crystal; system; method; remark; result
2-atom rhenium nucleus on the clean TiC(100) surface; lowest-energy flat-lying configuration; r2SCAN+rVV10; -; "minimum Re–Re distance within the cluster 2.45 Å; shortest distance to a surface C atom 1.96 Å; total Bader charge of the cluster 0.85 e; ms of the cluster (Hirshfeld, net) 0.8 μ_B; cluster–support adhesion energy, E_adh (gas-phase cluster fixed in the adsorbed geometry as reference, positive for binding) 7.77 eV"
5-atom rhenium nucleus on the clean TaC(100) surface; most stable structure that is 3D or stands on the surface; r2SCAN+rVV10; -; "minimum Re–Re distance within the cluster 2.47 Å; shortest distance to a surface C atom 2.01 Å; total Bader charge of the cluster -0.19 e; ms of the cluster (Hirshfeld, net) 2.1 μ_B; cluster–support adhesion energy, E_adh (gas-phase cluster fixed in the adsorbed geometry as reference, positive for binding) 16.06 eV"
a 3-atom Re cluster on θ-TaN(0001), with a full layer of NH in the places of the next N; lowest flat-lying form; DFT-PBEsol; an idealized termination; "minimum Re–Re distance within the cluster 2.22 Å; shortest distance to a surface N atom 1.99 Å; total Bader charge of the cluster 1.27 e; ms of the cluster (Hirshfeld, net) 0.3 μ_B; cluster–support adhesion energy, E_adh (gas-phase cluster fixed in the adsorbed geometry as reference, positive for binding) 4.10 eV"
a 5-atom Re cluster on Cu(100); lowest heaped or upright form; r2SCAN+rVV10; -; "minimum Re–Re distance within the cluster 2.43 Å; shortest distance to a surface Cu atom 2.56 Å; total Bader charge of the cluster 0.40 e; ms of the cluster (Hirshfeld, net) 0.0 μ_B; cluster–support adhesion energy, E_adh (gas-phase cluster fixed in the adsorbed geometry as reference, positive for binding) 12.35 eV"
5-atom rhenium nucleus on α-cristobalite SiO₂(101) bearing 4.9 single (non-geminal) silanols per nm²; most stable structure that is 3D or stands on the surface; r2SCAN+rVV10; may include a change of the surface itself; "minimum Re–Re distance within the cluster 2.28 Å; shortest distance to a surface O atom 2.20 Å; total Bader charge of the cluster 0.09 e; ms of the cluster (Hirshfeld, net) 2.9 μ_B; cluster–support adhesion energy, E_adh (gas-phase cluster fixed in the adsorbed geometry as reference, positive for binding) 2.57 eV"
6-atom rhenium cluster on the (110) surface of molybdenum; most stable structure that is 3D or stands on the surface; r2SCAN+rVV10; -; "minimum Re–Re distance within the cluster 2.45 Å; shortest distance to a surface Mo atom 2.35 Å; total Bader charge of the cluster -1.58 e; ms of the cluster (Hirshfeld, net) 0.0 μ_B; cluster–support adhesion energy, E_adh (gas-phase cluster fixed in the adsorbed geometry as reference, positive for binding) 22.18 eV"